Calculations on NbIrPb [F-43m, #216] with v2-sregTM yield an electron effective mass of 0.26 m_e.
Calculations on KLaGe2O6 [Imm2, #44] with PBEsol+U yield an electron effective mass of 0.36 m_e.